RPBE gives Sc2InAlO6 (space group R3) a conduction-band effective mass of 0.46 m₀. DFT (PBE) predicts that trigonal CdPbS2 (space group P3m1) (at 2 GPa) has a conduction-band effective mass of 0.40 m₀. DFT-LDA predicts that rhombohedral AlBi2FeO6 (space group R3) (remark: not the ground state) has a conduction-band effective mass of 3.24 m₀. rev-vdW-DF2 predicts that hexagonal AlN (space group P63/mmc) has a conduction-band effective mass of 0.30 m₀. DFT-LDA gives tetragonal Ge2O6TiZr (space group I4mm) a conduction-band effective mass of 0.44 m₀. DFT (PBEsol) gives orthorhombic Al5As4InP2 (space group Pmm2) a conduction-band effective mass of 0.30 m₀. DFT (PBE) predicts that rhombohedral Hf2O10Zr3 (space group R-3m) has a conduction-band effective mass of 0.94 m₀. DFT (PBEsol) predicts that monoclinic Ge5Si7 (space group Cm) (+0.5% biaxial strain in the (001) plane) has a conduction-band effective mass of 0.27 m₀. r2SCAN meta-GGA gives monoclinic BrClN2Th2 (space group P21/m) (+1.5% biaxial strain in the (001) plane) a conduction-band effective mass of 0.75 m₀. DFT (PBE) gives hexagonal O2SSc2 (space group P63/mmc) (+1% uniaxial strain along [1-100]) a conduction-band effective mass of 0.81 m₀. GFN1-xTB (tight binding) predicts that orthorhombic B7GaN8 (space group Imm2) has a conduction-band effective mass of 0.96 m₀. PBE+D3 predicts that monoclinic Al3InN4 (space group Pm) has a conduction-band effective mass of 0.24 m₀.